Computed values

Task: estimate the HSE06 result for a neutral S vacancy (next to 1 Al, 1 Ga and 1 In) in ordered In0.5Ga0.5AlS3 [C2/c] (relative to the pure elements, supercell of 40 atoms) (remark: doubtful: it includes the strain energy of another functional's geometry).
Answer: formation energy 1.93 eV

Task: estimate the PET-MAD-S 1.6 (machine-learned potential) result for a neutral Ga-on-As antisite defect (site 3 of 5) in Ga7PAs5Sb [Cm] (relative to the pure elements, supercell of 42 atoms).
Answer: formation energy 1.91 eV

Task: estimate the r²SCAN result for a neutral Ta-on-Ir antisite defect in TaIrCo6 [P4/mmm] (relative to the pure elements, supercell of 32 atoms).
Answer: formation energy -0.39 eV

Q: What does PET-OMat-S (machine-learned potential) give for a neutral P vacancy (site 6 of 6) in In3GaAl2P6 [Pm] (relative to the pure elements, supercell of 24 atoms)?
A: The formation energy is 3.17 eV.

Q: What does PET-MAD-S 1.6 (machine-learned potential) give for a neutral Pt-on-Pd antisite defect (next to 2 Ag, 8 Pd and 2 Pt) in PtPd6Ag [P4/mmm] (relative to the pure elements, supercell of 32 atoms)?
A: The formation energy is -0.09 eV.

Q: What does vdW-DF-cx give for a neutral Ta vacancy in ferrous tantalate [C2/m] (relative to the pure elements, supercell of 36 atoms) (remark: doubtful: it includes the strain energy of another functional's geometry)?
A: The formation energy is 7.35 eV.

Q: What does HSE06 give for a neutral S vacancy (site 4 of 5) in Cd8S5Te3 [Cm] (32-atom cell, from the pure elements)?
A: The formation energy is 2.95 eV.

Q: What does r²SCAN give for a neutral Pd-on-Zn antisite defect (13-fold site) in HfPdZn4 [P4/mmm] (relative to the pure elements, supercell of 24 atoms)?
A: The formation energy is -0.93 eV.

Q: What does PBEsol give for a neutral Al vacancy (site 3 of 6) in RuCu3Al6 [P3m1] (30-atom cell, from the pure elements)?
A: The formation energy is 2.84 eV.

Task: estimate the r²SCAN result for a neutral Al-on-P antisite defect in ordered AlP0.25As0.75 [I-42m] (relative to the pure elements, supercell of 64 atoms).
Answer: formation energy 4.59 eV

Task: estimate the r²SCAN result for a neutral Cu vacancy (site 3 of 5) in NiCu15 [P-6m2] (48-atom cell, Cu-rich).
Answer: formation energy 1.33 eV

Q: What does PBEsol give for a neutral Fr vacancy in FrRbSb3 [Fmmm] (relative to the pure elements, supercell of 30 atoms)?
A: The formation energy is 1.71 eV.

Task: estimate the SOGGA result for a neutral C vacancy in ScCo2NiC [P4/mmm] (30-atom cell, from the pure elements) (remark: doubtful: it includes the strain energy of another functional's geometry).
Answer: formation energy -0.22 eV

Task: estimate the PBEsol result for a neutral Hf vacancy in strontium hafnium oxide [R-3c] (relative to the pure elements, supercell of 30 atoms) (remark: doubtful: the cell's symmetry or starting geometry may have kept it from a lower structure).
Answer: formation energy 17.02 eV

Q: What does r²SCAN give for a neutral Bi vacancy (site 2 of 2) in ordered Cs1.5Rb0.5AgBi [Pm] (relative to the pure elements, supercell of 32 atoms)?
A: The formation energy is 2.67 eV.

Q: What does r²SCAN+SOC give for a neutral Sb vacancy in AgCu2SbTe4 [I-42m] (relative to the pure elements, supercell of 40 atoms) (remark: doubtful: it includes the strain energy of another functional's geometry)?
A: The formation energy is 1.66 eV.

Q: What does PET-OMat-S (machine-learned potential) give for a neutral Nb vacancy (site 4 of 4) in Nb2WAlC2 [P3m1] (48-atom cell, from the pure elements)?
A: The formation energy is 4.03 eV.

Task: estimate the PET-OMat-S (machine-learned potential) result for a neutral Nb-on-Mo antisite defect in Ti4NbMo3C4 [R3m] (relative to the pure elements, supercell of 24 atoms).
Answer: formation energy -0.28 eV

Task: estimate the SevenNet-0 (machine-learned potential) result for a neutral As vacancy (site 4 of 5) in ordered AlP0.125As0.625Sb0.25 [Cm] (relative to the pure elements, supercell of 32 atoms).
Answer: formation energy 2.87 eV

Q: What does MACE-MPA-0 (machine-learned potential) give for a neutral Ni-on-S antisite defect (site 2 of 4) in Zr2NiS4 [Cm] (relative to the pure elements, supercell of 35 atoms)?
A: The formation energy is 3.70 eV.

Task: estimate the r²SCAN result for a neutral La vacancy in a sheet of LaTlI (relative to the pure elements, supercell of 24 atoms).
Answer: formation energy 3.61 eV

Task: estimate the r²SCAN result for a neutral Mg vacancy in MgLaSn [P6_3/mmc] (relative to the pure elements, supercell of 36 atoms) (remark: doubtful: it includes the strain energy of another functional's geometry).
Answer: formation energy 0.73 eV

Task: estimate the r²SCAN result for a neutral Rb vacancy (site 2 of 2) in Rb2Sn2O3 [R-3m] (relative to the pure elements, supercell of 28 atoms).
Answer: formation energy 2.93 eV

Task: estimate the MS1 result for the neutral Cs self-interstitial in CsLaIn2Br6 [R3] (relative to the pure elements, supercell of 30 atoms) (remark: doubtful: it includes the strain energy of another functional's geometry).
Answer: formation energy -0.30 eV